First-principles data

Q: What does r²SCAN+rVV10 give for the reaction O-H* + TiCl4 → O-TiCl3* + HCl at a full inhibitor layer of bis(dimethylamino)dimethylsilane (bound by SiMe2(NMe2)2 + H* → SiC4H12N* + C2H7N; 2.1 per nm²) on OH-terminated amorphous SiO₂ (4.1 OH nm⁻²) (supercell area of 1.45 nm²) (remark: not checked against measurements; one patch of a glass that a learned potential made; the slab has a lower form)?
A: The transition-state energy (relative to the separated reactants) is -0.11 eV, the activation barrier (from the adsorbed state) is 0.57 eV, the reaction energy (from the separated reactants to the adsorbed products) is -0.31 eV and the reaction energy (from the separated reactants to the separated products) is -0.17 eV.